InS [Pnnm]; r2SCAN meta-GGA (remark: no self-trapped carrier was found); self-trapping energy EST of a hole: 0.00 eV
Zn2Si2AsP3 [C2]; r2SCAN meta-GGA (remark: no self-trapped carrier was found); self-trapping energy EST of a hole: 0.00 eV